Computed values

Mn-doped 4H-SiC (P6₃mc, 1.3×10²¹ cm⁻³, 2.78% of Si sites substituted), periodic array of neutral dopants, site beside 4 C (quasi-cubic), at the undoped r2SCAN lattice, site symmetry 3m, no spin-orbit coupling
functional: r2SCAN
remark: not checked against measurements; another form is close in energy, and other methods may prefer it
doping-induced shift of the lowest level of the split conduction band edge (minority spin): -0.311 eV
spectral wt. (lowest CB-edge sublevel, minority spin): 33 %
doping-induced shift of the second-lowest level of the split conduction band edge (minority spin): -0.006 eV
minority-spin spectral weight of the second-lowest CBM sublevel: 27 %
third-lowest conduction band edge sublevel shift on doping (minority spin): 0.081 eV
spectral weight of the third-lowest level into which the conduction band edge splits, minority spin: 12 %

substitutionally Sn-doped MgZnO₂ (Pmc21, 6.25% of Mg sites, 1.3×10²¹ cm⁻³), ordered alloy, periodic array of neutral dopants, at the undoped r2SCAN lattice, no spin-orbit coupling
functional: HSE06 on r²SCAN geometries
remark: not checked against measurements; the conduction band edge is ill-defined
dopant-induced shift of the lowest CBM sublevel: -2.057 eV
lowest-sublevel spectral weight of the split conduction band minimum (CBM): 27 %
energy of the second-lowest split conduction-band-edge level in the doped crystal relative to the undoped edge: 0.518 eV
unfolded spectral weight of the second-lowest component of the split conduction band minimum: 70 %

AlP (F-43m) with a substitutional oxygen concentration of 1.5×10²¹ cm⁻³ (6.25% of the phosphorus sublattice), periodic array of neutral dopants, at the undoped r2SCAN lattice, site symmetry 3m, no spin-orbit coupling
functional: LAK on r²SCAN geometries
remark: not checked against measurements
ΔE on doping (lowest sublevel of the split CB edge, majority spin): -1.199 eV
majority-spin spectral weight of the lowest CBM sublevel: 9 %
ΔE on doping (2nd-lowest sublevel of the split CB edge, majority spin): 0.020 eV
percentage spectral weight of the second-lowest split CBM level, majority-spin channel: 64 %
majority-spin ΔECB of the third-lowest split conduction band edge level on doping: 0.364 eV
share of spectral weight in the third-lowest sublevel of the split CBM, majority spin: 17 %

InGaZnO4 (R3m) with Tl on 11.1% of the Zn sites (1.4×10²¹ cm⁻³), crystal with Ga and Zn in separate layers, periodic array of neutral dopants, at the undoped r2SCAN lattice, no spin-orbit coupling
functional: TASK on r²SCAN geometries
remark: not checked against measurements; its carriers are neither clearly free nor bound; the conduction band edge is ill-defined
ΔE on doping (lowest sublevel of the split CB edge, majority spin): -0.520 eV
majority-spin spectral weight of the lowest CBM sublevel: 78 %
ΔE on doping (2nd-lowest sublevel of the split CB edge, majority spin): 1.123 eV
percentage spectral weight of the second-lowest split CBM level, majority-spin channel: 21 %

2H-MoS2 (P63/mmc) with Sn on 4.17% of the Mo sites (7.7×10²⁰ cm⁻³), bulk layered crystal, periodic array of neutral dopants, at the undoped r2SCAN+rVV10 lattice, site symmetry mm2, no spin-orbit coupling
functional: r²SCAN on r²SCAN+rVV10 geometries
remark: not checked against measurements; another form is close in energy, and other methods may prefer it; its carriers are neither clearly free nor bound
ΔE on doping (lowest sublevel of the split CB edge, majority spin): -0.297 eV
majority-spin spectral weight of the lowest CBM sublevel: 11 %
ΔE on doping (2nd-lowest sublevel of the split CB edge, majority spin): -0.145 eV
percentage spectral weight of the second-lowest split CBM level, majority-spin channel: 13 %
majority-spin ΔECB of the third-lowest split conduction band edge level on doping: -0.086 eV
share of spectral weight in the third-lowest sublevel of the split CBM, majority spin: 11 %

AlSb (F-43m) with a substitutional sulfur concentration of 1.1×10²¹ cm⁻³ (6.25% of the antimony sublattice), periodic array of neutral dopants, at the undoped r2SCAN+rVV10 lattice, no spin-orbit coupling
functional: LAK on r²SCAN geometries
remark: not checked against measurements; its carriers are neither clearly free nor bound; the conduction band edge is ill-defined
ΔE on doping (lowest sublevel of the split CB edge, majority spin): -0.210 eV
majority-spin spectral weight of the lowest CBM sublevel: 48 %
ΔE on doping (2nd-lowest sublevel of the split CB edge, majority spin): 0.055 eV
percentage spectral weight of the second-lowest split CBM level, majority-spin channel: 45 %

heavily selenium-doped 3C-SiC (F-43m, doping concentration 3.0×10²¹ cm⁻³, 6.25% C-site substitution), periodic array of neutral dopants, at the undoped r2SCAN lattice, no spin-orbit coupling
functional: LAK on r²SCAN geometries
remark: not checked against measurements
dopant-induced shift of the lowest CBM sublevel: -1.502 eV
lowest-sublevel spectral weight of the split conduction band minimum (CBM): 32 %
energy of the second-lowest split conduction-band-edge level in the doped crystal relative to the undoped edge: 0.059 eV
unfolded spectral weight of the second-lowest component of the split conduction band minimum: 66 %

AlAs (F-43m) with Te on 1.56% of the As sites (3.4×10²⁰ cm⁻³), periodic array of neutral dopants, at the undoped r2SCAN lattice, no spin-orbit coupling
functional: LAK on r²SCAN geometries
remark: not checked against measurements
dopant-induced shift of the lowest CBM sublevel: -0.086 eV
lowest-sublevel spectral weight of the split conduction band minimum (CBM): 33 %
energy of the second-lowest split conduction-band-edge level in the doped crystal relative to the undoped edge: 0.000 eV
unfolded spectral weight of the second-lowest component of the split conduction band minimum: 67 %

bulk AlN (P63mc) in which silicon occupies 2.78% of the aluminum positions (impurity density 1.3×10²¹ cm⁻³), periodic array of neutral dopants, at the undoped r2SCAN lattice, site symmetry m, no spin-orbit coupling
functional: LAK on r²SCAN geometries
remark: not checked against measurements; another form is close in energy, and other methods may prefer it
ΔE on doping (lowest sublevel of the split CB edge, majority spin): -1.195 eV
majority-spin spectral weight of the lowest CBM sublevel: 16 %
ΔE on doping (2nd-lowest sublevel of the split CB edge, majority spin): 0.024 eV
percentage spectral weight of the second-lowest split CBM level, majority-spin channel: 79 %

bulk GaN (P63mc) in which tin occupies 6.25% of the nitrogen positions (impurity density 2.7×10²¹ cm⁻³), periodic array of neutral dopants, at the undoped r2SCAN lattice, no spin-orbit coupling
functional: TASK on r²SCAN geometries
remark: not checked against measurements
ΔE on doping (lowest sublevel of the split CB edge, majority spin): -0.165 eV
majority-spin spectral weight of the lowest CBM sublevel: 73 %
ΔE on doping (2nd-lowest sublevel of the split CB edge, majority spin): 1.613 eV
percentage spectral weight of the second-lowest split CBM level, majority-spin channel: 8 %

germanium (space group Fd-3m) substitutionally doped with cadmium to 6.8×10²⁰ atoms/cm³ (1.56 atomic percent), periodic array of neutral dopants, at the undoped r2SCAN lattice, no spin-orbit coupling, conduction band edge taken at L
functional: TASK on r²SCAN geometries
remark: not checked against measurements
dopant-induced shift of the lowest CBM sublevel: 0.050 eV
lowest-sublevel spectral weight of the split conduction band minimum (CBM): 73 %
energy of the second-lowest split conduction-band-edge level in the doped crystal relative to the undoped edge: 0.307 eV
unfolded spectral weight of the second-lowest component of the split conduction band minimum: 14 %

Te-substituted Si₃Ge (P-4m2, 1.56% of Ge atoms replaced, dopant density 1.9×10²⁰ cm⁻³), ordered alloy, periodic array of neutral dopants, at the undoped r2SCAN lattice, no spin-orbit coupling
functional: r2SCAN
remark: not checked against measurements; its carriers are neither clearly free nor bound; the conduction band edge is ill-defined
dopant-induced shift of the lowest CBM sublevel: -0.136 eV
lowest-sublevel spectral weight of the split conduction band minimum (CBM): 82 %
energy of the second-lowest split conduction-band-edge level in the doped crystal relative to the undoped edge: 0.235 eV
unfolded spectral weight of the second-lowest component of the split conduction band minimum: 11 %

Sb-site-doped AlSb (F-43m) with 5.4×10²⁰ S atoms per cm³ (3.12% of that sublattice), periodic array of neutral dopants, at the undoped r2SCAN+rVV10 lattice, no spin-orbit coupling
functional: LAK on r²SCAN geometries
remark: not checked against measurements; its carriers are neither clearly free nor bound; the conduction band edge is ill-defined
dopant-induced shift of the lowest CBM sublevel: -0.166 eV
lowest-sublevel spectral weight of the split conduction band minimum (CBM): 33 %
energy of the second-lowest split conduction-band-edge level in the doped crystal relative to the undoped edge: 0.043 eV
unfolded spectral weight of the second-lowest component of the split conduction band minimum: 63 %

4H-SiC (P63mc) doped with 7.6×10²⁰ cm⁻³ Ti (1.56% of the Si sublattice), periodic array of neutral dopants, site beside 4 C (quasi-cubic), at the undoped r2SCAN lattice, site symmetry 3m, no spin-orbit coupling
functional: HSE06 on r²SCAN geometries
remark: not checked against measurements; another form is close in energy, and other methods may prefer it
dopant-induced shift of the lowest CBM sublevel: -0.082 eV
lowest-sublevel spectral weight of the split conduction band minimum (CBM): 47 %
energy of the second-lowest split conduction-band-edge level in the doped crystal relative to the undoped edge: 0.009 eV
unfolded spectral weight of the second-lowest component of the split conduction band minimum: 46 %

substitutionally Sb-doped MgZnO₂ (Pmc21, 12.5% of Zn sites, 2.6×10²¹ cm⁻³), ordered alloy, periodic array of neutral dopants, at the undoped r2SCAN lattice, site symmetry m, no spin-orbit coupling
functional: HSE06 on r²SCAN geometries
remark: not checked against measurements; the host is distorted throughout the cell; another form is close in energy, and other methods may prefer it; the conduction band edge is ill-defined
doping-induced shift of the lowest level of the split conduction band edge (minority spin): -2.631 eV
spectral wt. (lowest CB-edge sublevel, minority spin): 37 %
doping-induced shift of the second-lowest level of the split conduction band edge (minority spin): 0.872 eV
minority-spin spectral weight of the second-lowest CBM sublevel: 60 %

As-site-doped AlAs (F-43m) with 3.4×10²⁰ S atoms per cm³ (1.56% of that sublattice), periodic array of neutral dopants, at the undoped r2SCAN lattice, no spin-orbit coupling
functional: r2SCAN
remark: not checked against measurements
dopant-induced shift of the lowest CBM sublevel: -0.069 eV
lowest-sublevel spectral weight of the split conduction band minimum (CBM): 31 %
energy of the second-lowest split conduction-band-edge level in the doped crystal relative to the undoped edge: -0.014 eV
unfolded spectral weight of the second-lowest component of the split conduction band minimum: 66 %

germanium (space group Fd-3m) with a substitutional titanium concentration of 1.4×10²¹ atoms/cm³ (3.12 at.%), periodic array of neutral dopants, at the undoped r2SCAN lattice, no spin-orbit coupling, conduction band edge taken at L
functional: HSE06 on r²SCAN geometries
remark: not checked against measurements
dopant-induced shift of the lowest CBM sublevel: 0.035 eV
lowest-sublevel spectral weight of the split conduction band minimum (CBM): 66 %
energy of the second-lowest split conduction-band-edge level in the doped crystal relative to the undoped edge: 0.528 eV
unfolded spectral weight of the second-lowest component of the split conduction band minimum: 10 %
energy shift upon doping of the third-lowest level of the split conduction band minimum: 1.554 eV
share of spectral weight in the third-lowest sublevel of the split CBM: 9 %

cubic BN (F-43m) doped with S on 3.12% of the N sites (2.7×10²¹ cm⁻³), periodic array of neutral dopants, at the undoped r2SCAN lattice, no spin-orbit coupling
functional: TASK on r²SCAN geometries
remark: not checked against measurements
dopant-induced shift of the lowest CBM sublevel: -0.340 eV
lowest-sublevel spectral weight of the split conduction band minimum (CBM): 33 %
energy of the second-lowest split conduction-band-edge level in the doped crystal relative to the undoped edge: -0.269 eV
unfolded spectral weight of the second-lowest component of the split conduction band minimum: 66 %

2H-MoSe₂:C (P63/mmc, [C] = 6.7×10²⁰ cm⁻³, 2.08% of Se sites), bulk layered crystal, periodic array of neutral dopants, at the undoped r2SCAN+rVV10 lattice, no spin-orbit coupling
functional: r²SCAN on r²SCAN+rVV10 geometries
remark: not checked against measurements
dopant-induced shift of the lowest CBM sublevel: -0.408 eV
lowest-sublevel spectral weight of the split conduction band minimum (CBM): 10 %
energy of the second-lowest split conduction-band-edge level in the doped crystal relative to the undoped edge: 0.048 eV
unfolded spectral weight of the second-lowest component of the split conduction band minimum: 80 %

heavily cadmium-doped 3C-SiC (F-43m, doping concentration 3.0×10²¹ cm⁻³, 6.25% Si-site substitution), periodic array of neutral dopants, at the undoped r2SCAN lattice, no spin-orbit coupling
functional: r2SCAN
remark: not checked against measurements; its carriers are neither clearly free nor bound
doping-induced shift of the lowest level of the split conduction band edge (minority spin): -0.869 eV
spectral wt. (lowest CB-edge sublevel, minority spin): 7 %
doping-induced shift of the second-lowest level of the split conduction band edge (minority spin): 0.391 eV
minority-spin spectral weight of the second-lowest CBM sublevel: 85 %

P-4m2 phase of GaAlAs₂ in which sulfur substitutes for 6.25% of the arsenic atoms (1.4×10²¹ dopants per cm³), ordered alloy, periodic array of neutral dopants, at the undoped r2SCAN lattice, no spin-orbit coupling
functional: LAK on r²SCAN geometries
remark: not checked against measurements
dopant-induced shift of the lowest CBM sublevel: -0.229 eV
lowest-sublevel spectral weight of the split conduction band minimum (CBM): 47 %
energy of the second-lowest split conduction-band-edge level in the doped crystal relative to the undoped edge: -0.069 eV
unfolded spectral weight of the second-lowest component of the split conduction band minimum: 49 %

S-doped 2H-MoTe₂ (P63/mmc, 6.25% of Te sites substituted, 1.6×10²¹ cm⁻³), bulk layered crystal, periodic array of neutral dopants, at the undoped r2SCAN+rVV10 lattice, no spin-orbit coupling
functional: HSE06 on r²SCAN+rVV10 geometries
remark: not checked against measurements; the conduction band edge is ill-defined
dopant-induced shift of the lowest CBM sublevel: -0.043 eV
lowest-sublevel spectral weight of the split conduction band minimum (CBM): 40 %
energy of the second-lowest split conduction-band-edge level in the doped crystal relative to the undoped edge: 0.109 eV
unfolded spectral weight of the second-lowest component of the split conduction band minimum: 55 %

Sb-site-doped AlSb (F-43m) with 5.4×10²⁰ C atoms per cm³ (3.12% of that sublattice), periodic array of neutral dopants, at the undoped r2SCAN+rVV10 lattice, no spin-orbit coupling
functional: LAK on r²SCAN geometries
remark: not checked against measurements; the conduction band edge is ill-defined
dopant-induced shift of the lowest CBM sublevel: -0.031 eV
lowest-sublevel spectral weight of the split conduction band minimum (CBM): 51 %
energy of the second-lowest split conduction-band-edge level in the doped crystal relative to the undoped edge: 0.088 eV
unfolded spectral weight of the second-lowest component of the split conduction band minimum: 43 %